First-principles data

SrCa2Zn2 in P4/mbm, tetragonal was studied in r²SCAN, where its bulk elastic modulus equals 27 GPa.
Within r²SCAN, Sc6In2C in Fm-3m, cubic is found to have a net magnetization of 0.084 T and a spin polarization at the Fermi level of 29 %.
Cr2Pt9Au in P4/mmm, tetragonal was studied in r²SCAN, where its total magnetic moment per atom equals 0.00 Bohr magnetons per atom.
Within r²SCAN, NbMnAs in P-62m, hexagonal is found to have a cell volume per atom of 15.2 Å3/atom.
Within r²SCAN, K3ScNp2O9 in P-3m1, trigonal is found to have an E_hull of 12 meV per atom, a cohesive energy Ec of 5.69 eV atom⁻¹, a D_calc of 5.95 g cm⁻³ and a spin-orbit-corrected formation energy per atom of -2.999 eV atom⁻¹.
Within r²SCAN, Rb4LiAg3F12 in Im-3m is found to have a closest Ag–F contact distance of 2.11 Å, a closest Li–F contact distance of 2.18 Å and a closest Rb–F contact distance of 3.04 Å.
Within r²SCAN, CaGa6Al2 in Immm, orthorhombic is found to have an electric field gradient Vzz at Ca of 1.56 ×10²¹ V/m², an electric field gradient asymmetry η at the calcium nucleus of 0.04, a Ca quadrupolar coupling constant CQ (absolute value) of 1.54 MHz, a highest Ca NQR frequency of 0.330 MHz, an electric field gradient Vzz at Al of -1.01 ×10²¹ V/m² and an electric field gradient asymmetry η at the aluminum nucleus of 0.07.
Within r²SCAN, Zr3Ir2PdZn2Al in Amm2, orthorhombic is found to have a 3d orbital population per Zn atom (occupied states) of 9.9, a zinc 3d band centre (filled states only, Fermi level at zero) of -7.23 eV, a 3p orbital population per Al atom (occupied states) of 2.3 and an aluminum 3p band centre (filled states only, Fermi level at zero) of -3.16 eV.